Simulation summary

Calculations on a Ge_N center in Ta4N5 in I4/m, tetragonal (most favorable crystallographically distinct site) with r²SCAN (remark: not checked against measurements) yield an E_sol(Ge) vs. bulk Ge and N2 of 5.67 eV. With r²SCAN, we obtain for the B–vacancy complex in Zr in P63/mmc, hexagonal (B coordinated by 6 Zr, vacancy formation energy included, B from B2H6 releasing H2) (remark: not checked against measurements; a site further from the vacancy may bind it more) a solution energy E_sol excluding zero-point energy of 1.82 eV and a ZPE-corrected solution energy of 1.48 eV.